## atomic H adsorbed on Si-terminated CoSi2(111) precovered with 8.1 Cl per nm², 1.12 nm² cell
rev-vdW-DF2 results
remark: this method missed its lab check on clean surfaces; the surface itself rearranges
E$_f$ [reference species: H$_2$(g)]: -0.19 eV
coverage-induced change in adsorption energy from the clean surface (positive if weaker): 0.17 eV

## perovskite SrTiO3 with 1 Hf for Ti in 4 formula units, (110) film at +2% biaxial strain, space group P1
HSE06 on r2SCAN+rVV10 geometries results
remark: not checked against measurements; for one orientation of the dopants
computed band gap: 3.91 eV

## anatase titanium(IV) oxide [I4$_1$/amd], ruthenium dopant on a titanium site
DD-RSH-CAM results
r$_{min}$(Ru–O), charge state q = +4: 1.75 Å
Δr(Ru) from the lattice site, q = +4: 0.00 Å
r$_{min}$(Ru–O), charge state q = +3: 1.81 Å
Δr(Ru) from the lattice site, q = +3: 0.10 Å
r$_{min}$(Ru–O), charge state q = +2: 1.85 Å
Δr(Ru) from the lattice site, q = +2: 0.09 Å

## amorphous 2:1:3 indium-gallium-zinc oxide, H atom (neighbours Ga at 1.68 Å (which has 3 O), Zn at 2.01 Å (3 O); nearest O at 2.77 and 2.88 Å) at an O vacancy holding one H (charge +1; as H on metal; the missing O was bonded to 1 In, 1 Ga and 2 Zn; nearest metals Ga at 1.8 Å, Zn at 2.0 Å, Zn at 2.4 Å, In at 2.6 Å and Zn at 3.5 Å)
LAK on r2SCAN geometries results
remark: such values missed their lab check, which had only other elements; a learned potential made the glass
²H quadrupole coupling C_Q (eQV_zz/h): 0.053 MHz
electric-field-gradient (EFG) asymmetry η: 0.13

## cubic platinum [Fm$\bar{3}$m], Co_Pt at the (111) intrinsic stacking fault
r²SCAN results
remark: this method probably overstates the magnetism
local magnetic moment on Co in the site adjacent to the fault plane: 2.34 μB
m_Co away from the fault (bulk-like site): 2.31 μB

## amorphous SiO$_2$ with 4.1 OH/nm², reaction [C5H7O2]* + MoO2Cl2 → Cl* + [C5H7O2]MoO2Cl* at a full inhibitor layer of acetylacetone (enol) (bound by Hacac → C5H7O2* + H*; 0.7 per nm²), 1.45 nm² cell, gas at 10 Pa
transition-state theory on r2SCAN+rVV10 results
remark: not checked against measurements; one patch of a glass that a learned potential made; the product can fall back, so it assumes a further step that takes 1 s; the slab has a lower form; with estimated vibrations
log10(net TOF / s⁻¹) at 250 °C, without competing reactions: -19.0
log10(net TOF / s⁻¹) at 400 °C, without competing reactions: -17.8
log10(net TOF / s⁻¹) at 550 °C, without competing reactions: -17.0

## Cu solute at the Σ5(210)[001] STGB in bcc Mo, substituting for Mo 2.3 Å from the boundary plane, one solute atom per 0.89 nm²
r²SCAN results
remark: this method missed its lab check
segregation energy ΔE$_{seg}$ from a bulk Mo substitutional site (negative if bound): -0.61 eV

## amorphous InGaZnO4, Ga atom (bonded to 4 O; 3.98 Å from the defect) at an O vacancy holding one H (charge -1; as H on metal; the missing O was bonded to 2 In and 1 Ga; nearest metals Ga at 2.1 Å, Ga at 2.3 Å, In at 2.6 Å, In at 2.8 Å and In at 3.5 Å)
LAK on r2SCAN geometries results
remark: such values missed their lab check; a learned potential made the glass; it may ionize in a larger cell; metals trap two of the electrons, and in HSE06 such forms are almost never as stable as charge +1
⁷¹Ga C_Q: -11.7 MHz

## cubic gallium monoarsenide, carbon dopant on an arsenic site neighboring an arsenic vacancy, in its lowest form at each charge
DD-r2SCAN results
trace of the relaxation volume tensor for q = +2, E$_F$ at the VBM: -5.5 Å^3
ΔV$_{rel}$ (q = +2, E$_F$ = E$_C$): 31.0 Å^3
(dE_f/dε_∥)_min over orientations, (001) biaxial strain, tension positive, q = +2, E$_F$ = E$_{VBM}$: -3 meV/%
largest (most positive) strain derivative of the formation energy among defect orientations, (001) biaxial tension, charge state +2, Fermi level at the valence band maximum: 46 meV/%
dE_f/dε for uniaxial stress ∥ [110] (ε > 0 in tension, q = +2, E$_F$ = E$_{VBM}$, min. over orientations): -21 meV/%
max. dE_f/dε over orientations (uniaxial stress ∥ [110], tensile ε > 0, q = +2, E$_F$ = E$_{VBM}$): 25 meV/%

## MgO [Fm-3m], Cr on Mg's site, charge +1, 3 unpaired electrons, no free-carrier scattering
PBEsol (partly with r2SCAN force constants) + T-matrix and Boltzmann transport results
remark: the same calculation in r2SCAN missed its lab check on dopants that give free carriers; the defect's scattering is probably a little low; leaves out scattering by the defect's spin or reorientation
defect concentration for a 10% reduction in lattice thermal conductivity at room temperature: 9.5e+19 cm^-3

## bare Ru(0001) slab, C atom (in CO; bonded to O, and to 3 Ru of the surface) of reacted RuCpEt(CO)2 (split into C8H10ORu (on Ru) and CO (on Ru)), coverage 0.99 per nm²
r2SCAN+rVV10 results
remark: other products may be lower
bond distance R(C–O): 1.20 Å
min. C-Ru bond length (to surface): 2.05 Å
distance from C to the farthest surface Ru atom bonded to it: 2.15 Å
vertical offset Δz from the highest non-H atom of the pre-adsorption surface: 1.4 Å

## adsorbed NO on the (211) surface of rhodium, 1.07 nm² cell
optB88-vdW//rev-vdW-DF2 results
mean energy of adsorption per adsorbed species at 0.9 nm⁻² (more negative = stronger binding, zero = unbound): -2.83 eV
mean energy of adsorption per adsorbed species at 3.7 nm⁻² (more negative = stronger binding, zero = unbound): -2.78 eV
mean energy of adsorption per adsorbed species at 5.6 nm⁻² (more negative = stronger binding, zero = unbound): -2.70 eV
mean energy of adsorption per adsorbed species at 7.5 nm⁻² (more negative = stronger binding, zero = unbound): -2.63 eV
mean energy of adsorption per adsorbed species at 9.4 nm⁻² (more negative = stronger binding, zero = unbound): -2.53 eV
mean energy of adsorption per adsorbed species at 11.2 nm⁻² (more negative = stronger binding, zero = unbound): -2.44 eV

## bare TiN(100), tetrakis(dimethylamido)molybdenum adsorbed on a full inhibitor layer of acetic acid (bound by AcOH → C2H3O2* + ½ H2; 5.6 per nm²), less one molecule per cell,, 1.78 nm² cell
transition-state theory on r2SCAN+rVV10 results
remark: not checked against measurements; its electronic state is in doubt; with estimated vibrations
Arrhenius activation energy of molecular desorption at 250 °C: 0.94 eV
log10 of the attempt frequency for molecular desorption in s⁻¹ at 250 °C: 18.6
log10 of the molecular desorption rate constant in s⁻¹ at 150 °C: 7.4
log10 of the molecular desorption rate constant in s⁻¹ at 250 °C: 9.6
log10 of the molecular desorption rate constant in s⁻¹ at 350 °C: 11.0

## gaseous InCl3(NHMe2), name: trichloro(dimethylamine)indium
binary-encounter-Bethe (BEB) theory on Hartree-Fock orbitals with an ωB97M-V threshold results
remark: not checked against measurements
peak electron-impact TICS: 20.3 Å²
E(σ$_{max}$) for electron-impact ionization: 75 eV

## CaZrO$_3$ perovskite, (001) film at -3% biaxial strain, space group P21/m
GGA-PBEsol results
remark: not checked against measurements
lowest optical phonon frequency ω(Γ) for the 20-atom cell with no LO-TO correction: 69 1/cm
maximum zone-center optical frequency ω$_{max}$ for the 20-atom cell excluding LO-TO splitting: 794 1/cm

## cubic calcium difluoride, calcium vacancy neighboring a hydrogen interstitial defect, in its lowest form at each charge
r²SCAN results
remark: not checked against measurements
minimum principal component of the elastic dipole tensor, charge state -1, Fermi level at the valence band maximum (positive for expansion): 2.8 eV
intermediate principal double-force moment of the defect (elastic dipole, positive = expansive), charge -1, Fermi level at the top of the valence band: 5.7 eV
most positive principal value of the elastic dipole tensor for charge state -1, Fermi level pinned at the VBM (positive for an expansive defect): 6.1 eV